Simulation summary

At the PBEsol level, Ni1 Pt5 [P4/mmm, no. 123] (spins alternating (100) planes) shows a volume of 14 Å³/atom. According to PBEsol, LaPdCuZn [R3m] (-1.5% biaxial strain in the (0001) plane) has a density of electronic states g(E) within roughly 0.2 eV on either side of the Fermi level of 0.608 states/eV per atom, an average Fermi velocity of 4.885 10⁵ m/s, a strain energy per atom of 4.115 meV atom⁻¹ and a mean in-plane stress (negative in compression) of -2.204 GPa. According to rMS-RPBEl, Cl2 I1 Li2 Tl1 [I-42m, no. 121] (remark: doubtful) has an average electron effective mass of 0.86 m0. According to MACE-MPA-0 (machine-learned potential), Co2 Cu3 Ni2 [Imm2, no. 44] (-1.5% uniaxial strain along [001]) has a volume of 11 Å³/atom. At the PET-MAD-S 1.6 (machine-learned potential) level, Bi3 Cs1 Mg2 Zn2 [R-3m, no. 166] shows a lowest ω<sub>opt</sub>(Γ) (< 0 if imaginary) of 30.29 cm-1. According to MACE-MPA-0 (machine-learned potential), Al1 Ni1 Pt1 Ru1 [F-43m, no. 216] (remark: without LO-TO splitting) has a highest phonon wavenumber at q = 0 (without LO–TO splitting) of 241 cm-1. At the Stillinger-Weber (force field) level, Cd4 Se3 Te1 [Cm, no. 8] (+2.4% biaxial strain in the (100) plane) shows a volume of 30 Å³/atom. According to r2SCAN, La2 Ni9 Y1 [R-3m, no. 166] (+1.12% shear strain between [0001] and [1-100]) has a density of electronic states g(E) within roughly 0.4 eV on either side of the Fermi level of 0.927 states/eV per atom, a strain energy per atom of 0.254 meV atom⁻¹ and a shear stress of 0.493 GPa.